Task: estimate the PBE+D3(BJ) result for a two-dimensional structure of Sb2SeTe2.
Answer: unit-cell parameter a 4.157 angstrom, avg. NN distance rNN 2.947 angstrom and distance between the outermost atomic planes 7.289 angstrom

Q: What does SCAN give for yttrium niobate [P2/c] (remark: doubtful: it includes the strain energy of another functional's geometry)?
A: The E_form is -3.44 eV atom⁻¹.

Task: estimate the PBE result for antifluorite Mg2Ge [Fm-3m] (remark: doubtful: the gap is so narrow that the bands may be crossed or inverted).
Answer: calculated VBM–CBM gap 0.14 eV
Experiment gives it a band gap of 0.54 eV (antifluorite, 298 K, indirect).

Task: estimate the revPBE result for TaMoW6 [R-3m] (superlattice, 2/2 stacking) (remark: doubtful: it includes the strain energy of another functional's geometry).
Answer: E_form -0.04 eV atom⁻¹

Q: What does PBE+D3(BJ) give for a two-dimensional structure of ScGaS3 (untwisted bilayer, S over a subsurface S site of the other layer) (remark: doubtful: the k-mesh, or the interpolation on it, may be too coarse)?
A: The electron work function is 3.63 eV.

Task: estimate the LDA result for TaWSe2S2 [P-6m2] (2 + 2 superlattice) (remark: doubtful: it includes the strain energy of another functional's geometry).
Answer: E_form -0.91 eV atom⁻¹

Q: What does PBEsol give for ordered Ba0.5Sr0.5O2 [Amm2] (superlattice, 1/1 stacking) (remark: doubtful)?
A: The hole effective mass mh* harmonically averaged over directions is 2.117 mₑ.

Q: What does vdW-DF-cx give for a two-dimensional structure of niobium disulfide (bilayer, 180° twist, S on top of Nb)?
A: The electron work function is 6.21 eV.

Q: What does SevenNet-l3i5 (machine-learned potential) give for HfZrN [Cmmm] (1 + 1 superlattice)?
A: The E_form is -1.27 eV atom⁻¹.

Q: What does PBE+D3(BJ) give for romarchite (tin monoxide)?
A: The density of electronic states g(E) within roughly 0.4 eV on either side of the Fermi level is 0.045 states/eV per atom.

Task: estimate the Stillinger-Weber (force field) result for ordered Cd0.5Zn0.5Te0.25Se0.5S0.25 [R3m] (superlattice, 1/1 stacking).
Answer: isotropic shear modulus μ (Hill approximation) 32.47 GPa, VRH Young's modulus 83.89 GPa, elastic constant C11 118.2 GPa, elastic constant C12 48.83 GPa, elastic constant C13 39.76 GPa and elastic constant C33 112.2 GPa

Q: What does r²SCAN give for V3Mn3Pb2 [P-6m2] (remark: doubtful)?
A: The density of electronic states g(E) within roughly 0.4 eV on either side of the Fermi level is 0.783 states/eV per atom, the spin polarization around the Fermi energy is 9.04 % and the largest atomic spin magnetic moment is 1.961 Bohr magnetons.

Q: What does PBEsol give for wurtzite zinc selenide?
A: The hole effective mass mh* harmonically averaged over directions is 0.260 mₑ.
As measured, ZnSe (F-43m) has a hole mass of 0.6 m_e (density-of-states).

Q: What does MACE-MPA-0+D3(BJ) (machine-learned potential) give for ordered Cs0.5Rb0.5O [Pmmm] (superlattice, 2/2 stacking)?
A: The isotropic shear modulus μ (Hill approximation) is 6.41 GPa, the VRH Young's modulus is 17.65 GPa, the polycrystalline Poisson's ratio ν (Hill average) is 0.378, the longitudinal sound velocity vl (polycrystalline) is 2.790 km/s, the polycrystalline transverse sound velocity is 1.236 km/s and the Debye temperature ΘD from the average sound velocity is 142.4 K.

Task: estimate the r2SCAN+rVV10 result for a two-dimensional structure of ScGe2SbS5 (bilayer, parallel stacking, S over Sc).
Answer: bilayer binding energy 0.280 J m⁻²

Q: What does LDA give for HCdOBr [P63mc] (remark: doubtful: it includes the strain energy of another functional's geometry)?
A: The E_form is -1.25 eV atom⁻¹.

Q: What does PBE give for H2Cd2O2BrCl [P3m1] (superlattice, 3/3 stacking) (remark: doubtful: it includes the strain energy of another functional's geometry)?
A: The E_form is -1.05 eV atom⁻¹.

Task: estimate the PBEsol result for ThBi3 [Pm-3m].
Answer: density of electronic states g(E) within roughly 0.4 eV on either side of the Fermi level 0.513 states/eV per atom and frequency of the highest optical mode at Γ in the computed cell 100.7 cm⁻¹

Task: estimate the PET-OMAD-S+D3(BJ) (machine-learned potential) result for a two-dimensional structure of BiSbTe3.
Answer: E_form -0.02 eV atom⁻¹

Task: estimate the SevenNet-l3i5 (machine-learned potential) result for RuPtIr2Co2 [Pm] (2 + 2 superlattice).
Answer: average volume per atom 13.6 A^3/atom

Q: What does rev-vdW-DF2 give for a two-dimensional structure of GeBiSbSe4?
A: The E_form is -0.24 eV atom⁻¹.

Q: What does PET-OMat-S (machine-learned potential) give for Ta2MoCo [Fm-3m]?
A: The E_form is -0.13 eV atom⁻¹.

Q: What does RPBE give for SiGeN2O [Cm] (superlattice, 1/1 stacking)?
A: The electron effective mass is 0.46 mₑ.

Q: What does PBEsol give for YScAlInN4 [Pm] (superlattice, 2/2 stacking) (remark: doubtful: it includes the strain energy of another functional's geometry)?
A: The E_form is -1.34 eV atom⁻¹.

Task: estimate the PBE+D3(BJ) result for a two-dimensional structure of tin disulfide (double layer, interlayer rotation 180°, S–S eclipsed across the interface).
Answer: calculated lowest direct band-gap energy E_dir 1.733 eV

Task: estimate the SCAN result for BaPbHfSnO6 [P4/mmm] (superlattice, 2/2 stacking).
Answer: electron effective mass 0.43 mₑ

Task: estimate the r²SCAN result for Cs2AgAuO2 [Amm2] (superlattice, 2/2 stacking).
Answer: hole effective mass mh* harmonically averaged over directions 0.640 mₑ

Task: estimate the PBE+D3 result for Li4In2SbAs [Pmma] (2 + 2 superlattice) (remark: doubtful).
Answer: density of electronic states g(E) within roughly 0.4 eV on either side of the Fermi level 0.312 states/eV per atom

Task: estimate the PBE+D3(BJ) result for a sheet of HfSeTe (two layers, parallel, Te over Se).
Answer: density of electronic states g(E) within roughly 0.2 eV on either side of the Fermi level 0.214 states/eV per atom and bilayer binding energy 0.288 J m⁻²

Q: What does LDA give for a two-dimensional structure of silicon (2L, θ = 0°, Si-over-hollow registry)?
A: The bilayer binding energy is 1.042 J m⁻².

Task: estimate the r²SCAN result for PdPtGe2 [Pmc2_1] (remark: doubtful: it includes the strain energy of another functional's geometry).
Answer: E_form -0.46 eV atom⁻¹

Task: estimate the PET-OMat-S (machine-learned potential) result for TiVO4 [Cmmm] (1 + 1 superlattice).
Answer: average volume per atom 10.5 A^3/atom